DFT results

crystal, space group, case, functional, remark, result
half-Heusler MgCuSb, "F-43m, #216", -, mBEEF, -, D(E) averaged from about 0.2 eV below to about 0.2 eV above EF 0.128 states/eV per atom
tetragonal Pb2CdSnTe4, "P4mm, #99", -, vdW-DF3-opt2, -, D(E) averaged from about 0.2 eV below to about 0.2 eV above EF 0.144 states/eV per atom
tetragonal NdScSi, "I4/mmm, #139", -, PBEsol+U, -, D(E) averaged from about 0.2 eV below to about 0.2 eV above EF 0.809 states/eV per atom; spin polarization P close to the Fermi level 28.72 %; largest local spin magnetic moment μ_spin 3.223 μ_B
orthorhombic La5Ga, "Cmmm, #65", -, r²SCAN+D3(BJ)-ATM, -, D(E) averaged from about 0.2 eV below to about 0.2 eV above EF 1.155 states/eV per atom
orthorhombic TaVNi6, "Cmmm, #65", +3% strain applied along the [100] axis, optB88-vdW, -, D(E) averaged from about 0.2 eV below to about 0.2 eV above EF 0.577 states/eV per atom
YWO4, Cmmm, -, LDA, "doubtful: a missing or small moment may come from starting with too little spin, or none", D(E) averaged from about 0.2 eV below to about 0.2 eV above EF 0.438 states/eV per atom
orthorhombic MoPt, "Amm2, #38", -, r²SCAN+rVV10, -, D(E) averaged from about 0.2 eV below to about 0.2 eV above EF 0.661 states/eV per atom
LaCuNiGe2, I-4m2, -, r²SCAN+rVV10, -, D(E) averaged from about 0.2 eV below to about 0.2 eV above EF 0.429 states/eV per atom